First-principles data

| Crystal | Space group | System | Theory | Remark | Result | lab value |
|---|---|---|---|---|---|---|
| β-lithium aluminide | #227 | [111] axis strained uniaxially by -1.5% | GGA-PBEsol | doubtful | unscreened plasma energy in the basal plane 3.179 eV | - |
| ScInAlN3 | P3m1 | - | GGA-PBEsol | - | crystal density 5.932 g/cc; average nearest-neighbour interatomic distance 2.169 Å; cell length a 3.119 Å; unit-cell edge length c 7.601 Å; mean distance d_avg of the 6 nearest atoms from the Al site 2.118 Å | - |
| rocksalt tin monophosphide | #225 | - | GGA-PBEsol | - | crystal density 5.928 g/cc; average nearest-neighbour interatomic distance 2.757 Å; cell length a 5.515 Å; mean distance d_avg of the 6 nearest atoms from the P site 2.757 Å | density = 5.86 g/cm³ (NaCl type, high-pressure phase quenched to ambient, powder X-ray diffraction), a = 5.536 Å (NaCl type) |
| L12 MgAg3 | - | - | WC | doubtful | average DOS within approximately ±0.2 eV of the Fermi level 0.279 states/eV per atom | - |